{"compound": "YAg on InGaAs2(001)", "method": "r2SCAN with HSE06 band edges", "remark": "this method failed its lab check", "electron injection barrier [eV]": -0.21, "hole injection barrier [eV]": 0.73}
{"compound": "AlN(000-1) with a CuTe overlayer", "method": "r2SCAN", "interfacial energy per unit area (γ_int) [J/m²]": 1.76}
{"compound": "CdS(0001) with an ErS overlayer", "method": "r2SCAN with HSE06 band edges", "remark": "this method failed its lab check; 4f levels left out", "electron injection barrier [eV]": -0.37, "hole injection barrier [eV]": 2.53}
{"compound": "P-6m2 MoP(10-10) on Aea2 Si2CN4(100)", "method": "r2SCAN+rVV10", "minimum interfacial distance [Å]": 1.69, "dipole-induced potential shift at the interface [eV]": 0.23}
{"compound": "I4/mmm Pt2Si(101) on P-3m1 CaO2H2(0001)", "method": "r2SCAN+rVV10 with HSE06 band edges", "remark": "this method failed a lab check: a barrier's change between two metals on one substrate", "electron injection barrier [eV]": 4.69, "hole injection barrier [eV]": 1.45}
{"compound": "amorphous Nb0.9Ga0.1O2.4 on monolayer WS2", "method": "r2SCAN with hybrid band edges", "remark": "a learned potential made the glass; this method failed its lab check", "CBO (Nb0.9Ga0.1O2.4 relative to WS2) [eV]": -0.02, "VBO (WS2 relative to Nb0.9Ga0.1O2.4) [eV]": 3.338}
{"compound": "Si(111) with a SrSi overlayer, with Li segregation", "method": "r2SCAN", "interfacial energy per unit area (γ_int) [J/m²]": 0.23}
{"compound": "Fd-3m MgAl2O4(110) on a P21/c LaTaO4(100) substrate", "method": "r2SCAN+rVV10 with HSE06 band edges", "VBO (MgAl2O4 relative to LaTaO4) [eV]": -0.22, "CBO (MgAl2O4 relative to LaTaO4) [eV]": 2.06}